(10-10)-oriented Ti2InC MAX phase surface
functional: r²SCAN
surface energy: 1.87 J/m²

SrCu2Ge2O7 (Pnma)
functional: r2SCAN+U
shear modulus: 38.5 GPa
Young's modulus: 100 GPa

W6Fe7 μ phase
functional: r²SCAN
energy of formation: 0.13 eV per atom

AlSi7C8 (F-43m)
functional: r²SCAN
bulk modulus: 216 GPa